Within r²SCAN, amorphous indium tin oxide (In:Sn = 5:1 in atomic ratio) with interstitial hydrogen (155-atom sample no. 1) (remark: a learned potential made the glass; not checked against measurements; the RPA puts such levels lower in energy) is found to have a transition level below conduction band (+1/-1, between each charge's most stable site, counting only the hydride at -1) of -1.65 eV.